Calculations on Sc₄AlGaN₆ (C2/m, #12) with DFT (PBEsol) yield an electron effective mass m* of 0.34 m_0.
Calculations on zirconium germanate (ZrGeO₄) (I-4m2, #119) with DFT (PBEsol) yield an electron effective mass m* of 0.61 m_0.
Calculations on Sc₂GaAlO₆ (P-6m2, #187) (-2% biaxial strain in the (0001) plane) with DFT (r2SCAN) yield an electron effective mass m* of 0.61 m_0.
Calculations on LaLuO3 (R-3c) (at 4 GPa) with revPBE+D3(BJ) yield an electron effective mass m* of 0.61 m_0.